DFT results

* B2 PdCu [Pm-3m, #221], -1.5% biaxial strain parallel to (111): GGA-PBEsol (remark: without LO-TO splitting) highest zone-center phonon 241 cm-1
* BaMg2As2 [I4/mmm, #139]: r²SCAN (remark: without LO-TO splitting) highest zone-center phonon 308 cm-1